{"formula": "CoPtNi3Cu2Al7", "sg": "Amm2, #38", "xc": "DFT-LDA", "DOS near E_F (about ±0.4 eV) [states/eV per atom]": 0.341}
{"formula": "Sc4BiTe3", "sg": "I4/mmm", "case": "Pb substituting for Bi, 1 in 4", "xc": "r2SCAN meta-GGA", "DOS near E_F (about ±0.4 eV) [states/eV per atom]": 0.673}
{"formula": "PdAl6Ge2", "sg": "P31m, #157", "xc": "r2SCAN meta-GGA", "DOS near E_F (about ±0.4 eV) [states/eV per atom]": 0.299}
{"formula": "Ca2MgCu2", "sg": "P-3m1", "case": "Cd substituting for Mg, 1 in 6", "xc": "DFT-LDA", "remark": "doubtful", "DOS near E_F (about ±0.4 eV) [states/eV per atom]": 0.685}
{"formula": "YNi3AlB", "sg": "P6/mmm, #191", "case": "neutral C_i, 36-atom cell", "xc": "DFT (PBEsol)", "DOS near E_F (about ±0.4 eV) [states/eV per atom]": 0.574}
{"formula": "MoWCoNi4Cu", "sg": "I4mm, #107", "xc": "DFT (PBEsol)", "DOS near E_F (about ±0.4 eV) [states/eV per atom]": 1.475, "spin polarization near the Fermi level [%]": 12.28, "maximum spin magnetic moment on a single atom [μB]": 0.873, "E_mix (ref. W2CoNi4Cu and Mo2CoNi4Cu, both P4/mmm) [meV atom⁻¹]": -2.265}
{"formula": "FePd8Cu2", "sg": "C2/m, #12", "xc": "DFT (PBEsol)", "DOS near E_F (about ±0.4 eV) [states/eV per atom]": 1.002, "spin polarization near the Fermi level [%]": -17.29, "maximum spin magnetic moment on a single atom [μB]": 3.348}
{"formula": "Sc4AsTe3", "sg": "Cmmm, #65", "case": "Al_As, 1 in 4", "xc": "r2SCAN meta-GGA", "DOS near E_F (about ±0.4 eV) [states/eV per atom]": 0.536}